Calculated properties

r²SCAN run on CsAuC2 (cesium gold carbide) in P4/mmm, #123 finished: E_form = 0.1 eV atom⁻¹